According to TASK, C on O's site near the interface of amorphous SiO2 on amorphous InGaZnO4 (2.5 Å into the amorphous InGaZnO4 from interface 2) (remark: one site in one model; includes a wider rearrangement of the stack; an unsure charge correction; the same calculation in HSE06 missed its lab check) has a transition level above valence band of amorphous InGaZnO4 (+6/+4) of 1.35 eV.